Mn2La3N5(100) surface [Immm, #71], t_film = 5.4 Å
functional: PET-OMat-S (machine-learned potential)
remark: not the ground state; doubtful: the cell's symmetry or starting geometry may have kept it from a lower structure
γ_surf: 1.52 J/m^2

KRb2OCl(110) surface [Cmcm, #63], t_film = 15.8 Å
functional: r2SCAN
γ_surf: 0.29 J/m^2

PdPtZr6(100) surface [I4/mmm, #139], t_film = 9.3 Å
functional: PBEsol
γ_surf: 1.77 J/m^2

β-USi2(11-20) surface, t_film = 6.0 Å
functional: SevenNet-0 (machine-learned potential)
γ_surf: 1.19 J/m^2